Within HSE, PbIn₂Br₂I₂ (space group C2/m) (+2.4% biaxial strain in the (100) plane, other dimensions held) is found to have a calculated smallest valence-to-conduction band gap at the same k-point of 2.365 eV.

Within GGA-PBEsol, SrBiSbSnO₆ (space group R3) is found to have a cell volume per atom of 15.5 Å^3/atom.